Compound, Symmetry, System, Method, Result
monoclinic ScGaHfO5, #10, -, r2SCAN+rVV10, atomic volume 12.6 Å^3/atom
rhombohedral TiMo4Mn3, #166, "double counting: fixed, kelvin: 600", PBEsol+DMFT at 600 K with a fixed double counting, "proportion of states on the magnetic ions at the poorer edge of the DMFT band gap, defined as 0 if the gap is absent or set by a broad band 0.00 %"
triclinic PtTiF7, #2, -, r2SCAN+rVV10, crystal density 5.01 g/cc; formation energy ΔE_cp relative to the most competing phases 36 meV atom⁻¹; cohesive energy 4.52 eV atom⁻¹
trigonal Ni3AlO6, #164, -, r2SCAN meta-GGA, heat of formation -1.58 eV atom⁻¹
ScInHfS5, P-1, -, r2SCAN+rVV10, crystal density 4.64 g/cc; formation energy ΔE_cp relative to the most competing phases 22 meV atom⁻¹; cohesive energy 5.20 eV atom⁻¹
rhombohedral NaBiTiReO6, #146, -, HSE06 hybrid DFT, heat of formation -1.92 eV atom⁻¹
Co2Be, I4/mcm, (332) surface, r2SCAN meta-GGA, surface energy σ 2.60 J/m2
monoclinic YAu3O3, #5, -, r2SCAN meta-GGA, crystal density 11.59 g/cc; formation energy ΔE_cp relative to the most competing phases 59 meV atom⁻¹; cohesive energy 4.70 eV atom⁻¹; density of states at the Fermi energy 0.11 per eV per atom
orthorhombic BiInO3 (100) surface, #62, -, r2SCAN meta-GGA, surface energy σ 0.85 J/m2
cubic Fe7Si (210) surface, #200, -, r2SCAN meta-GGA, surface energy σ 2.24 J/m2
monoclinic BaSnSb2S6, #11, -, r2SCAN+rVV10, net magnetic moment μ 0.00 μB/atom
tetragonal CoNi2P, #82, -, r2SCAN+rVV10, atomic volume 10.7 Å^3/atom
cubic Ti3Mn, #223, -, r2SCAN meta-GGA, crystal density 5.03 g/cc; cohesive energy 4.32 eV atom⁻¹; density of states at the Fermi energy 1.348 per eV per atom
orthorhombic Ga4O3, #29, -, r2SCAN meta-GGA, crystal density 5.17 g/cc; formation energy ΔE_cp relative to the most competing phases 54 meV atom⁻¹; cohesive energy 4.30 eV atom⁻¹; density of states at the Fermi energy 0.05 per eV per atom
Ni6AlSi, Fm-3m, -, r2SCAN meta-GGA, G-modulus 108 GPa; modulus of elasticity in tension 279 GPa
rhombohedral Cd4NiO5, #166, -, r2SCAN+U, G-modulus 59 GPa; modulus of elasticity in tension 157 GPa
Os2Si, Cmcm, -, r2SCAN meta-GGA, crystal density 16.90 g/cc; cohesive energy 7.12 eV atom⁻¹; density of states at the Fermi energy 0.517 per eV per atom
Mn3Ru, Immm, -, r2SCAN meta-GGA, net magnetic moment μ 0.00 μB/atom
orthorhombic Sc4PtGa3, #38, -, revTPSS, heat of formation -0.81 eV atom⁻¹
tetragonal Ni2Mn3O8, #96, -, r2SCAN meta-GGA, maximum local magnetic moment 2.43 μB; J_s 0.00 T; energy by which FM order is favored over the best competing order -58 meV per magnetic atom
LaScCo2C2, P-4m2, -, DFT (PBEsol), G-modulus 50 GPa; modulus of elasticity in tension 135 GPa
tetragonal MnSiN2, #122, "double counting: fixed, bands: r2scan, kelvin: 600", r2SCAN+DMFT at 600 K with a fixed double counting, "proportion of states on the magnetic ions at the poorer edge of the DMFT band gap, defined as 0 if the gap is absent or set by a broad band 41 %; DMFT average long-lived local moment per Mn atom 4.52 μB"
trigonal Zn2InCrS5, #156, -, r2SCAN+rVV10, crystal density 4.27 g/cc; formation energy ΔE_cp relative to the most competing phases 53 meV atom⁻¹; cohesive energy 3.70 eV atom⁻¹
monoclinic LiCu3Ni2Ge2S8, #3, -, r2SCAN meta-GGA, calculated band-gap energy 0.11 eV
rhombohedral MnPdF4, #148, -, r2SCAN+U+rVV10, net magnetic moment μ 0.00 μB/atom
La3NiO4, P4/mmm, -, r2SCAN meta-GGA, atomic volume 19.9 Å^3/atom
orthorhombic NdYSc2O6, #26, -, r2SCAN meta-GGA, heat of formation -3.81 eV atom⁻¹
tetragonal MoAu5P4, #123, -, r2SCAN+rVV10, crystal density 11.28 g/cc; formation energy ΔE_cp relative to the most competing phases 253 meV atom⁻¹; cohesive energy 3.89 eV atom⁻¹; density of states at the Fermi energy 0.28 per eV per atom
GaRuO4, I41md, start: r²SCAN, DFT (r2SCAN), r²SCAN bandgap before the G₀W₀ correction 0.12 eV
monoclinic NiN2O2F4, #12, start: HSE06, spin-polarised G0W0@HSE06, E(lowest unoccupied d) − E_CBM (G₀W₀/HSE06) 4.60 eV
orthorhombic Cs2CuNbS4 (010) surface, #44, -, r2SCAN meta-GGA, surface energy σ 0.17 J/m2
rhombohedral Co7BeSi3 (01-18) surface, #160, -, DFT (PBEsol), surface energy σ 2.43 J/m2